compound; space group; case; method; remark; result
Ti2MoAu; Fm-3m; (110) surface, 6.7 Å film; DFT-PBEsol; -; density of states N(E) averaged over approximately E_F ± 0.2 eV 1.000 states/eV per atom
Heusler HfNi₂Ga; -; -; DFT-r2SCAN; -; "density of states N(E) averaged over approximately E_F ± 0.2 eV 0.661 states/eV per atom; mean Fermi velocity ⟨v_F⟩ 3.730 10⁵ m/s"
MoCo₃Al₂; P4/mmm; -; PBEsol+SOC; -; density of states N(E) averaged over approximately E_F ± 0.2 eV 0.492 states/eV per atom
Ag₃Sn₄(001); C2/m; 11.1 Å film; DFT-HSE06; -; density of states N(E) averaged over approximately E_F ± 0.2 eV 0.294 states/eV per atom
HfZrN(112̄0); P3m1; 14.5 Å film; r2SCAN+SOC; -; density of states N(E) averaged over approximately E_F ± 0.2 eV 0.675 states/eV per atom
MgAg₂Cu; -; (100) surface slab, about 10 Å thick ({110} on the underlying tetragonal axes); DFT-PBEsol; -; density of states N(E) averaged over approximately E_F ± 0.2 eV 0.355 states/eV per atom
ScMo5; C2/m; (100) surface, 19.1 Å film; OFR2; -; density of states N(E) averaged over approximately E_F ± 0.2 eV 0.854 states/eV per atom
Y₅Te; -; (110) surface slab, about 13 Å thick, with Lu for the outermost Y; DFT-HSE06; -; density of states N(E) averaged over approximately E_F ± 0.2 eV 0.991 states/eV per atom
Zr6AlN; R-3; -; N12; -; density of states N(E) averaged over approximately E_F ± 0.2 eV 0.984 states/eV per atom
HfAgZn; -; (112̄0) surface slab, about 9 Å thick, with Au for the outermost Ag; DFT-r2SCAN; -; density of states N(E) averaged over approximately E_F ± 0.2 eV 0.881 states/eV per atom
Rh₂CoSe₆; C2/m; -; DFT-HSE06; -; density of states N(E) averaged over approximately E_F ± 0.2 eV 0.195 states/eV per atom
Cs2TcBr6; -; (110) film, about 11 Å thick (on the ordered crystal's own axes), with Cl for the outermost Br; DFT-HSE06; doubtful: the run may have ended in a false, metastable or unconverged electronic or spin state; density of states N(E) averaged over approximately E_F ± 0.2 eV 0.552 states/eV per atom
BaRhZn₂; R3m; -; SG4; -; "density of states N(E) averaged over approximately E_F ± 0.2 eV 0.518 states/eV per atom; mean Fermi velocity ⟨v_F⟩ 4.132 10⁵ m/s"
Ca2Mg3Ag; P63/mmc; (10-10) surface, 15.8 Å film; r2SCAN+D4; -; density of states N(E) averaged over approximately E_F ± 0.2 eV 0.691 states/eV per atom
Y₂RhGa₃(101̄0); P6₃/mmc; 9.4 Å film; DFT-HSE06; -; density of states N(E) averaged over approximately E_F ± 0.2 eV 0.350 states/eV per atom
CaLa₂P(112̄0); R3̄m; 4.0 Å film; DFT-HSE06; -; density of states N(E) averaged over approximately E_F ± 0.2 eV 0.988 states/eV per atom